When Ca2Sc2O5 [C2/m] is calculated with LDA (remark: doubtful: it includes the strain energy of another functional's geometry), the formation energy from the elements is -3.82 eV/atom. When CO2 [Fm-3m] is calculated with MACE-MPA-0 (machine-learned potential) (remark: doubtful: it includes the strain energy of another functional's geometry), the formation energy from the elements is 1.53 eV/atom. When Hg3Ag [Pmm2] is calculated with SevenNet-l3i5 (machine-learned potential) (remark: doubtful: it relaxed to a cell whose proportions differ from the given one's by over 8%), the formation energy from the elements is 0.10 eV/atom. When LaTiP2 [R-3m] is calculated with PBEsol, the formation energy from the elements is -1.30 eV/atom. We ran LDA on TaV2Mo2Si10 [I4/mmm] (remark: doubtful: it includes the strain energy of another functional's geometry) and found that its formation energy from the elements is -0.54 eV/atom. When Zr2BiAs [R-3m] is calculated with AM05, the formation energy from the elements is -0.77 eV/atom. We ran HSE06 on Na2YBiTe4 [P2/m] and found that its formation energy from the elements is -1.08 eV/atom. When Mn4AlC2As [P-6m2] (ferromagnetic configuration) is calculated with r2SCAN+rVV10, the formation energy from the elements is -0.17 eV/atom. When Li4NiN2 [Immm] is calculated with PET-OMat-S (machine-learned potential) (remark: not the ground state), the formation energy from the elements is -0.34 eV/atom. We ran r2SCAN+rVV10 on SnHfMoSe6 [P3m1] and found that its formation energy from the elements is -0.75 eV/atom. We ran PET-OMat-S (machine-learned potential) on HfTi2Ni4Sb4 [Ama2] and found that its formation energy from the elements is -0.54 eV/atom. When C6H4BClF3AsO2 [C2/c] is calculated with LDA (remark: doubtful: it includes the strain energy of another functional's geometry), the formation energy from the elements is -0.76 eV/atom. We ran PET-OMat-S+D3(BJ) (machine-learned potential) on Ba2Cu4Sn2SeS5Te2 [P1] and found that its formation energy from the elements is -0.70 eV/atom. We ran r²SCAN on AgSn2InTe4 [Imma] (46% unlike-species pairs, Imma ordering) and found that its formation energy from the elements is -0.25 eV/atom. When Ti2CoNiGe2 [Pmc21] is calculated with mBEEF, the formation energy from the elements is -0.69 eV/atom. When ScMnPd4 [F-43m] is calculated with SevenNet-0 (machine-learned potential), the formation energy from the elements is -0.40 eV/atom. We ran HSE06 on IrRhZnAl [P-43m] (remark: doubtful: it includes the strain energy of another functional's geometry) and found that its formation energy from the elements is -0.89 eV/atom. We ran PBEsol on CsRhS2 [R3m] and found that its formation energy from the elements is -0.80 eV/atom. When LaInGeN2O2 [P3m1] is calculated with MACE-MPA-0 (machine-learned potential), the formation energy from the elements is -1.07 eV/atom. When KIn2GaI4 [P2/m] is calculated with PBEsol, the formation energy from the elements is -0.77 eV/atom. When YCu2GeP [I4mm] is calculated with r²SCAN, the formation energy from the elements is -0.62 eV/atom. We ran LDA on NaNbTe2 [P-6m2] (remark: doubtful: it includes the strain energy of another functional's geometry) and found that its formation energy from the elements is -0.65 eV/atom. We ran r²SCAN on Cd2Hg3S3Se2 [Imm2] and found that its formation energy from the elements is -0.43 eV/atom. We ran SevenNet-l3i5 (machine-learned potential) on Al4Zr3C6 [R-3m] and found that its formation energy from the elements is -0.48 eV/atom. We ran MACE-MPA-0 (machine-learned potential) on Mn2FePd6 [Fmmm] (remark: not the ground state) and found that its formation energy from the elements is -0.18 eV/atom. We ran PET-OMat-S (machine-learned potential) on HgSnSeTe [P4/mmm] (remark: doubtful: it includes the strain energy of another functional's geometry) and found that its formation energy from the elements is -0.19 eV/atom. When Rb2NaCrI6 [P-3m1] is calculated with PBEsol, the formation energy from the elements is -1.17 eV/atom. We ran r²SCAN on ScGaAl2O6 [P-3m1] and found that its formation energy from the elements is -3.14 eV/atom. We ran r²SCAN on Li2SnF6 [R3] and found that its formation energy from the elements is -2.96 eV/atom. When GaSc3N3As [P3m1] is calculated with RPA@r2SCAN, the formation energy from the elements is -1.04 eV/atom. We ran r²SCAN on BaSbAsO6 [P-31m] and found that its formation energy from the elements is -2.01 eV/atom. When SrLaBiZrO6 [R3] is calculated with PBEsol, the formation energy from the elements is -2.85 eV/atom.